{"formula": "ZrBaN2", "sg": "R-3m", "xc": "BEEF-vdW", "volume [Å^3/atom]": 16.2}
{"formula": "AlSe", "sg": "Fm-3m", "xc": "SevenNet-l3i5 (machine-learned potential)", "volume [Å^3/atom]": 20.3}
{"formula": "Sn3Co8Mn4Si", "sg": "R-3m", "xc": "r2SCAN meta-GGA", "D(E) averaged from about 0.4 eV below to about 0.4 eV above EF [states/eV per atom]": 0.460, "maximum atom-resolved spin moment [μB]": 3.451}
{"formula": "ScV2", "sg": "P6/mmm", "case": "+2% biaxial strain in the (0001) plane", "xc": "optPBE-vdW", "remark": "doubtful", "strain energy per atom [meV/atom]": 9.287}
{"formula": "langasite-type SnGa5La3O14", "case": "(0001) in-plane biaxial strain of -2%", "xc": "DFT (PBEsol)", "remark": "doubtful", "hole effective mass (harmonic mean over directions) [m_0]": 3.417}
{"formula": "AlHfS2", "sg": "R-3m", "case": "constrained to the HfInS2 lattice", "xc": "MACE-MPA-0 (machine-learned potential)", "elastic stiffness c11 [GPa]": 71.01, "elastic stiffness c12 [GPa]": 18.40, "elastic stiffness c13 [GPa]": -19.73, "elastic stiffness c33 [GPa]": -35.41}
{"formula": "wurtzite magnesium telluride", "case": "-3% [11-20] uniaxial strain", "xc": "HSE06+BSE", "n(589 nm) with excitonic effects": 2.776}
{"formula": "TlAu6La2", "sg": "P-3m1", "xc": "PET-MAD-S 1.6 (machine-learned potential)", "ΔHf [eV/atom]": -0.57}
{"formula": "In5Ag", "sg": "Cmmm", "xc": "DFT (PBEsol)", "frequency of the lowest Γ-point optical mode (negative values denote imaginary frequencies) [cm-1]": 32.67}
{"formula": "GaSH", "sg": "Amm2", "case": "constrained to the GaSF lattice", "xc": "HSE06+D3", "calculated energy gap [eV]": 3.09}
{"formula": "Pb3SnSe4", "sg": "I4/mmm", "xc": "DFT (PBEsol)", "volume [Å^3/atom]": 27.9}
{"formula": "CrVTi3N5", "sg": "R3m", "xc": "TM", "D(E) averaged from about 0.2 eV below to about 0.2 eV above EF [states/eV per atom]": 0.439, "spin polarisation in the vicinity of the Fermi level [%]": -6.35, "maximum atom-resolved spin moment [μB]": 2.236}
{"formula": "MgHg5S6", "sg": "C222", "xc": "HSE06 hybrid DFT", "remark": "doubtful: it includes the strain energy of another functional's geometry", "ΔHf [eV/atom]": -0.43}
{"formula": "FeRuP2", "sg": "P21/m", "case": "(001) in-plane biaxial strain of +0.5%", "xc": "r2SCAN-L", "D(E) averaged from about 0.2 eV below to about 0.2 eV above EF [states/eV per atom]": 0.381, "spin polarisation in the vicinity of the Fermi level [%]": -24.71, "maximum atom-resolved spin moment [μB]": 0.468}
{"formula": "Y2BaSe3", "sg": "P-3m1", "case": "P3m1 atomic arrangement with 17% mixed pairs", "xc": "r2SCAN meta-GGA", "remark": "doubtful", "total energy with respect to the C2/m-ordered phase [meV/atom]": 20.00}
{"formula": "LuSbO4", "sg": "I41/amd", "xc": "MACE-MPA-0+D3(BJ) (machine-learned potential)", "ΔHf [eV/atom]": -2.49}
{"formula": "cesium sodium scandium chloride", "sg": "P4/mmm", "case": "P4/mmm atomic arrangement with 33% mixed pairs", "xc": "optB86b-vdW", "remark": "doubtful: it includes the strain energy of another functional's geometry", "total energy with respect to the Fm-3m-ordered phase [meV/atom]": 99.34}
{"formula": "Ti2ZrSe6", "sg": "C2/m", "case": "(001) in-plane biaxial strain of -2%", "xc": "rev-vdW-DF2", "D(E) averaged from about 0.2 eV below to about 0.2 eV above EF [states/eV per atom]": 0.242, "strain energy per atom [meV/atom]": 3.640, "average in-plane normal stress (+ tensile, − compressive) [GPa]": -1.135}
{"formula": "PtN2", "sg": "Pa-3", "case": "-1% biaxial strain in the (111) plane", "xc": "DFT-LDA", "volume [Å^3/atom]": 9.0}
{"formula": "InAlAu2O4", "sg": "R-3m", "xc": "PET-OMat-S (machine-learned potential)", "frequency of the lowest Γ-point optical mode (negative values denote imaginary frequencies) [cm-1]": 44.04}
{"formula": "Rb2FeF5", "sg": "P4/mmm", "case": "+3% uniaxial strain along [001]", "xc": "DFT-LDA", "maximum atom-resolved spin moment [μB]": 4.028, "observed": "unstrained Rb2FeF5 (Pnma): ordered moment 3.4 μB (for Fe, extrapolated to low temperature, non-collinear, neutron diffraction)"}
{"formula": "ScYSb", "sg": "I4/mmm", "xc": "N12", "elastic stiffness c33 [GPa]": 164.3, "elastic stiffness c44 [GPa]": 47.86, "polycrystalline Poisson's ratio ν (Hill average)": 0.238, "vL (polycrystal) [km/s]": 4.916, "transverse elastic wave velocity in the polycrystal [km/s]": 2.882, "elastic-constant Debye temperature TD [K]": 328.0}
{"formula": "NbZrBaNaO6", "sg": "F-43m", "xc": "DFT (PBEsol)", "remark": "doubtful", "hole effective mass (harmonic mean over directions) [m_0]": 1.470}
{"formula": "Al2AgCo", "sg": "Fm-3m", "case": "at p = 10 GPa", "xc": "DFT-LDA", "D(E) averaged from about 0.2 eV below to about 0.2 eV above EF [states/eV per atom]": 0.539, "Fermi-surface average of vF [10⁵ m/s]": 5.490}
{"formula": "WTeO6", "sg": "R-3", "xc": "GW (G0W0@PBE)", "median optical transition energy [eV]": 6.876}
{"formula": "gamma-iron disilicide", "xc": "MS2", "D(E) averaged from about 0.2 eV below to about 0.2 eV above EF [states/eV per atom]": 0.888, "Fermi-surface average of vF [10⁵ m/s]": 4.144}
{"formula": "Sr2Ba2SiGe", "sg": "P-4m2", "xc": "r2SCAN meta-GGA", "remark": "doubtful", "hole effective mass (harmonic mean over directions) [m_0]": 0.661}
{"formula": "CdK2GeO4", "sg": "I-4", "xc": "DFT (PBEsol)", "ΔHf [eV/atom]": -1.65}
{"formula": "Al5Pt2Ir3", "sg": "P4/mmm", "case": "(001) in-plane biaxial strain of +1%", "xc": "SCAN", "D(E) averaged from about 0.2 eV below to about 0.2 eV above EF [states/eV per atom]": 0.241}
{"formula": "Sn3AsO4F3", "sg": "R3", "xc": "HSE06 hybrid DFT", "ΔHf [eV/atom]": -1.73}
{"formula": "AgNiZrSi2", "sg": "I-4m2", "xc": "DFT (PBEsol)", "frequency of the lowest Γ-point optical mode (negative values denote imaginary frequencies) [cm-1]": 111.5}
{"formula": "PdErAs", "sg": "F-43m", "xc": "WC", "D(E) averaged from about 0.2 eV below to about 0.2 eV above EF [states/eV per atom]": 5.894, "Fermi-surface average of vF [10⁵ m/s]": 0.351, "spin polarisation in the vicinity of the Fermi level [%]": -95.38, "maximum atom-resolved spin moment [μB]": 2.606}